Computed values

SnSb2Te4, 2D sheet | rev-vdW-DF2 | computed electronic band gap 0.60 eV
anatase (titanium(IV) oxide), +2% biaxial strain in the (001) plane | Buckingham (force field) | strain energy 11.53 meV atom⁻¹ | direction-averaged in-plane stress σ_ip (positive for tension) 7.917 GPa
tetragonal HfGe3O8 (No. 111) | optB88-vdW | electron band mass 0.30 m_0
tetragonal Al2AsSb (No. 115) | MACE-MPA-0 (machine-learned potential) | elastic modulus C44 38.30 GPa | Poisson's ratio (Voigt–Reuss–Hill average) 0.297 | empirical-model Hv 4.272 GPa | polycrystalline longitudinal sound velocity 4.982 km/s | v_t (polycrystal) 2.677 km/s | Debye temperature from elastic constants 299.0 K
WTiTe4, 2D sheet | PBE | E_f -0.28 eV per atom
Ir5PdGe2Si (Amm2) | r2SCAN | DOS near E_F (about ±0.2 eV) 0.860 states/eV per atom
stannite copper zinc tin sulphide | SCAN (remark: doubtful: the gap is so narrow that the bands may be crossed or inverted) | computed electronic band gap 0.14 eV
GaSe (gallium monoselenide), 2D sheet, +1% uniaxial strain along a shortest lattice vector | PW91 | CBM depth below vacuum 4.14 eV
tetragonal WMoS6 (No. 99) | vdW-DF-cx (remark: doubtful: it relaxed to a cell whose proportions differ from the given one's by over 8%; without LO-TO splitting) | ω_max(Γ) 528 1/cm
tetragonal BaAl4 (No. 139) | SCAN | atomic volume 23.4 Å3/atom
rhombohedral GeSb2SeTe3 (No. 160), -1.2% uniaxial strain along [0001] | PET-MAD-S 1.6 (machine-learned potential) | atomic volume 28.4 Å3/atom
tetragonal W2CrO9 (No. 123), on the lattice of W2MoO9 | PBEsol | net magnetization 0.02 μB per atom
orthorhombic SnSiO4 (No. 65), -3% biaxial strain in the (001) plane | PBE | strain energy 23.65 meV atom⁻¹ | direction-averaged in-plane stress σ_ip (positive for tension) -13.00 GPa
monoclinic H2CdSiO4 (No. 6) | PBEsol | electron band mass 0.33 m_0
orthorhombic HfTiSi2O8 (No. 47), -1.5% biaxial strain in the (010) plane | r2SCAN (remark: doubtful) | strain energy 10.03 meV atom⁻¹
rhombohedral AlBAs2 (No. 160), +3% uniaxial strain along [0001], other dimensions held | LDA | average distance from each atom to its closest neighbor 2.191 Å | shortest bond length from As to its first coordination sphere 2.094 Å | longest As–X distance (X = first-shell neighbor) 2.522 Å
Nb2CS2, 2D sheet, +1% uniaxial strain along a shortest lattice vector | PBEsol | E_vac − E_F 5.58 eV
Pb2HfNbO6 (P4/mmm) | LDA | DOS near E_F (about ±0.2 eV) 0.355 states/eV per atom
tetragonal SrAl2SnO6 (No. 121) | PBE (remark: doubtful: it includes the strain energy of another functional's geometry) | E_f -2.43 eV per atom
monoclinic Sn2GeSiO8 (No. 10) | r2SCAN+D3(BJ) | computed minimum direct band gap 2.427 eV
monoclinic Ge4SeSTe2 (No. 10) | MACE-MPA-0 (machine-learned potential) | atomic volume 24.1 Å3/atom
monoclinic Ge3Sb2S3Te3 (No. 8), +0.75% biaxial strain in the (100) plane | PBEsol | computed minimum direct band gap 0.331 eV
rhombohedral FeAlO3 (No. 155), at 6 GPa | PBEsol | change in cell volume -2.691 %
monoclinic BaCaHf2O6 (No. 6) | PBEsol | atomic volume 14.1 Å3/atom